First-principles data

a slab model of the orthorhombic Pca21 Hf0.5Zr0.5O2 (100) surface (free-standing, 6 cation layers) (c as the polar axis, Hf and Zr alternating plane by plane, 1 O removed from each face of the 26 Å² slab cell with 2 Cl added for each one) was studied in LDA on r2SCAN+rVV10 geometries (remark: not checked against measurements), where its vacuum level at the polarization's positive face minus that at its negative face equals -0.50 eV.
Within PBEsol on r2SCAN+rVV10 geometries, a slab model of the orthorhombic Pca21 HfO2 (111) surface (free-standing, 2 cation layers) (c as the polar axis, 4 O removed from each side per 45 Å² cell, 2 F added for every O removed) (remark: not checked against measurements; it may have no barrier to the lower form; only metastable) is found to have a vacuum level at the polarization's positive face minus that at its negative face of -0.36 eV.